Computed values

When In6Al2Sb5As3 (space group Cm) is calculated with PET-OMat-S (machine-learned potential) (remark: without LO-TO splitting), the highest phonon wavenumber at q = 0 (without LO–TO splitting) is 320 cm⁻¹.